- imidazole adsorbed on amorphous SiO2 with 4.1 OH per nm², coverage 0.69 per nm², intact: r2SCAN+rVV10 (remark: one small patch, and a learned potential made the glass; the surface is metastable, as it has a lower form) surface preparation energy (distortion to the adsorption geometry) 0.24 eV, ΔE$_{def}$ of the adsorbate 0.01 eV, interaction energy between the distorted adsorbate and distorted surface -1.54 eV, nonlocal dispersion component of E$_{ads}$ -0.29 eV